r²SCAN+rVV10 predicts that Ag1 P2 S6 Sb1 in P-1 has an elastic constant (C24) of 5.7 GPa, an elastic constant (C25) of 1.7 GPa, an elastic constant (C26) of 0.7 GPa, an elastic constant (C34) of 10.3 GPa, an elastic constant (C35) of -3.2 GPa and an elastic constant (C36) of 1.8 GPa.
r²SCAN+rVV10 predicts that Na4Ge2Te5 in P-1 has a nearest neighbours (Ge–Ge) of 2.46 Å, a nearest neighbours (Ge–Te) of 2.56 Å and a nearest neighbours (Na–Te) of 3.13 Å.